Computed values

Crystal & Case & Method & Remark & Log10 of the forward rate constant in s⁻¹ (200 °C) & Log10 of the forward rate constant in s⁻¹ (300 °C) & Log10 of the forward rate constant in s⁻¹ (400 °C) & Log10 of the reaction probability per collision from the gas (300 °C, if the layer doesn't block it) \\
\hline
reaction RuCp2* → Ru(Cp)* + (Cp)* on Ru(0001) precovered with 10.1 H per nm² & 1.59 nm² cell & harmonic transition-state theory on optB88-vdW//rev-vdW-DF2 & the same calculation in rev-vdW-DF2 missed its lab check on clean surfaces' barriers; the search may have missed a lower arrangement of the layer; DFT didn't follow the whole path; may be too fast, as any rise to the separated fragments isn't counted & -1.7 & 0.7 & 2.5 & -7.9 \\